Calculated properties

TiAl3-type TaPt3 by MACE-MPA-0 (machine-learned potential) -> compression modulus 297 GPa
Hf2Zr4TiVN4 in Imm2 by DFT-PBEsol -> D(E) averaged from about 0.4 eV below to about 0.4 eV above EF 0.520 states/eV per atom, Γ-point frequency of the computational cell's topmost phonon branch 568.7 cm⁻¹